DFT results

| crystal | space group | functional | IP [eV] |
|---|---|---|---|
| orthorhombic C2GeSi(010) | Pmc21, #26 | r2SCAN meta-GGA | 5.41 |